According to hybrid DFT (HSE06), threefold-coordinated oxygen vacancy adjacent to La in HfO2 at Δμ(O) = −4.5 eV (remark: Fermi level 2 eV below the conduction edge) has a defect formation energy of 2.75 eV. At the VASP (PBEsol, Makov-Payne) level, threefold F in ZrO2 at Δμ(O) = −1.6 eV (remark: Fermi level 2 eV below the conduction edge) shows a defect formation energy of -0.511 eV.